When a (13-1) slab of CuGe2P3 (Cc, No. 9) is calculated with r2SCAN meta-GGA (remark: may be polar), the γ_surf is 0.92 J/m2.